cubic WSTe (F-43m, cubic) by v2-sregTM => average DOS within approximately ±0.4 eV of the Fermi level 0.658 states/eV per atom
tetragonal Ga2AgNaS4 (I-4, tetragonal), neutral gallium-site vacancy (V_Ga) (site 1 of 2), cell size N_atoms = 32 by r2SCAN meta-GGA => net magnetic moment of the simulation cell (spin only) 2.992 Bohr magnetons, largest local magnetic moment (spin contribution) 0.318 Bohr magnetons
InAl3P4 (Cm) by GGA-PBEsol => E_f -0.5 eV/atom
monoclinic Pt3TeS5 (Cm, monoclinic), 2D sheet, 2 monolayers by r2SCAN+D3(BJ) => computed VBM–CBM gap 0.6 eV
orthorhombic PbCa2 (100) (Pnma, orthorhombic), film thickness 11.0 Å by DFT-LDA => electron affinity 2.6 eV
hexagonal CoScGe (10-10) (P-62m, hexagonal), film thickness 11.0 Å by GGA-PBEsol => surface energy γ 2.2 J m⁻²
orthorhombic BiAg5Pd6 (010) (Cmmm, orthorhombic), film thickness 18.7 Å by GGA-PBEsol => surface energy γ 1.4 J m⁻²
hexagonal IrTiSi (P-6m2, hexagonal) by GGA-PBEsol => average DOS within approximately ±0.4 eV of the Fermi level 0.665 states/eV per atom, Voigt–Reuss–Hill shear modulus 91.68 GPa, Young's modulus E in the Hill approximation 242.3 GPa, elastic stiffness c11 413.9 GPa, elastic stiffness c12 252.6 GPa, elastic stiffness c13 92.44 GPa